Simulation summary

| Crystal | Space group | Method | Remark | Result |
|---|---|---|---|---|
| Mo2Ru7Co3 | Pm | SevenNet-0 (machine-learned potential) | without LO-TO splitting | highest Γ-point phonon frequency 258 cm-1 |
| RaSr2PdO5 | Immm | r2SCAN | - | volume 15.7 Å³ per atom |
| Ag2Zn2AlGaTe6 | P1 | r2SCAN+D4 | - | volume 29.6 Å³ per atom |
| Zr2PtS2Se4 | P3m1 | r2SCAN+D3(BJ) | - | volume 23.3 Å³ per atom |